Computed values

formula  case  functional  remark  result
near-interface O vacancy in the nitrided SiO2/4H-SiC system on the polar (0001) and (000-1) faces  0.6 Å into the amorphous SiO2 from interface 2, the C face, (000-1), of 4H-SiC against nitrided SiO2, total charge 0, reaction: Si-C + H2 → Si-H + H-C  HISS  one path at one site in one model; the reactants have a lower arrangement; not checked against measurements  forward barrier 2.01 eV; reaction energy (final less initial state) -0.78 eV
non-defective Si-O bond near the SiO2-on-Si0.75Ge0.25(001) interface (Si0.75Ge0.25 strained to Si)  0.8 Å into the amorphous SiO2 from interface 1, total charge 0, reaction: Si-O + H2O → Si-OH + H-O  RPBE  one path at one site in one model; the bonds that change differ from those named; not checked against measurements  forward barrier 1.96 eV; reverse barrier 0.47 eV; reaction energy (final less initial state) 1.49 eV
an O vacancy near the interface of SiO2 on Si(001)  1.3 Å into the amorphous SiO2 from interface 1, total charge 0, reaction: Si-Si + HF → Si-F + H-Si  r²SCAN+rVV10  one path at one site in one model; not checked against measurements  forward barrier 1.47 eV; reverse barrier 2.93 eV; reaction energy (final less initial state) -1.46 eV
undercoordinated In with one dangling bond, two bonds to P and one to O near the interface of HfO2-capped, In-terminated InP(001)  0.9 Å into the InP from interface 2, the lower cation-terminated (001) face of InP against HfO2, total charge +1, reaction: In-H → bare In + H in a nearby bond  HISS  one path at one site in one model; an end point may not be fully relaxed; more than one step, with one saddle converged; the path dips below its start; not checked against measurements  forward barrier 0.17 eV
dangling bond of Ge3≡Ge• type near the Ge(111)/GeO2 interface  1.0 Å into the Ge from interface 1, total charge 0, reaction: Ge• + H2 → Ge-H + H  HISS  one path at one site in one model; the released atom ends up bonded, not free; may include a change elsewhere in the stack; the reactants have a lower arrangement; not checked against measurements  forward barrier 1.22 eV; reaction energy (final less initial state) 0.03 eV
near-interface oxygen vacancy in the a-Al2O3/ZnO(11-20) stack  3.8 Å into the ZnO from interface 1, total charge 0, reaction: the O vacancy + H2 → 2 H on its cations  HSE  one path at one site in one model; not checked against measurements  forward barrier 0.35 eV; reverse barrier 1.69 eV; reaction energy (final less initial state) -1.34 eV
N DB with three Ga back bonds near the SiO2/GaN interfaces on the polar faces  0.8 Å into the GaN from interface 2, the N face, (000-1), of GaN against SiO2, total charge 0, reaction: N-H + H′2 → N-H′ + HH′  HSE  one path at one site in one model; not checked against measurements  forward barrier 2.26 eV; reverse barrier 2.26 eV; reaction energy (final less initial state) 0.00 eV
near-interface V_O, SiO2 on the polar faces of Al0.25Ga0.75N  1.1 Å into the amorphous SiO2 from interface 2, the N face, (000-1), of Al0.25Ga0.75N against SiO2, total charge 0, reaction: Si-Si + H2 → Si-H + H-Si  r²SCAN  one path at one site in one model; not checked against measurements  forward barrier 2.42 eV; reverse barrier 1.77 eV; reaction energy (final less initial state) 0.65 eV
O monovacancy close to the am-SiO2/beta-Ga2O3(-201) heterointerface  1.0 Å into the β-Ga2O3 from interface 1, total charge +2, reaction: H in the O vacancy + H on a nearby anion → the vacancy + H2  r²SCAN  one path at one site in one model; not checked against measurements  forward barrier 1.37 eV; reverse barrier 1.29 eV; reaction energy (final less initial state) 0.07 eV
gallium dangling bond back-bonded to three arsenic atoms near the interface of Al2O3 with the (110) surface of In0.5Ga0.5As  1.2 Å into the In0.5Ga0.5As from interface 1, the upper (110) face of In0.5Ga0.5As against Al2O3, total charge 0, reaction: Ga-H + H2O → Ga-OH + H2  RPBE  one path at one site in one model; not checked against measurements  forward barrier 0.77 eV
Ge_2Si≡Ge• near SiO2 on relaxed Si0.25Ge0.75(001)  0.5 Å into the Si0.25Ge0.75 from interface 2, total charge 0, reaction: Ge-H → bare Ge + H in a nearby bond  RPBE  one path at one site in one model; more than one step, with one saddle converged; the same calculation in HSE06 missed its lab check  forward barrier 1.78 eV; reverse barrier 0.60 eV
O3≡Si• dangling bond near the SiO2/Si0.5Ge0.5(001) interface, with the Si0.5Ge0.5 pseudomorphically strained to Si  3.6 Å into the amorphous SiO2 from interface 2, total charge 0, reaction: Si-H + HCl → Si-Cl + H2  RPBE  one path at one site in one model; not checked against measurements  forward barrier 1.46 eV
three-coordinated Si defect (2 × Si, 1 × O neighbors) near the interface of Si(001) with HfO2  0.6 Å into the Si from interface 2, the lower (001) face of Si against HfO2, total charge 0, reaction: Si-H + H2O → Si-OH + H2  r²SCAN  one path at one site in one model; not checked against measurements  forward barrier 1.67 eV; reverse barrier 2.54 eV; reaction energy (final less initial state) -0.86 eV
oxygen vacancy near the HfO2/GaN(0001) interface  0.8 Å into the amorphous HfO2 from interface 1, the Ga face, (0001), of GaN against HfO2, total charge +2, reaction: H in the O vacancy + H on a nearby anion → the vacancy + H2  r²SCAN  one path at one site in one model; may include a change elsewhere in the stack; the reactants have a lower arrangement; not checked against measurements  forward barrier 1.24 eV; reaction energy (final less initial state) 0.96 eV
dangling bond of Ge3≡Ge• type near the Ge(001)/HfO2 interface  0.6 Å into the Ge from interface 1, the upper (001) face of Ge against HfO2, total charge 0, reaction: Ge• + H2O → Ge-OH + H  LC-ωPBE  one path at one site in one model; the released atom ends up bonded, not free; may include a change elsewhere in the stack; not checked against measurements  forward barrier 1.08 eV
dangling orbital on arsenic back-bonded to two Ga atoms close to where Al2O3 meets the As-terminated (001) face of GaAs  0.7 Å into the GaAs from interface 1, the upper As-terminated (001) face of GaAs against Al2O3, total charge 0, reaction: among the atoms of As• + HCl, a step that breaks Cl-H and forms As-H and Al-Cl  RPBE  one path at one site in one model; a more direct path may be much lower; not checked against measurements  forward barrier 0.20 eV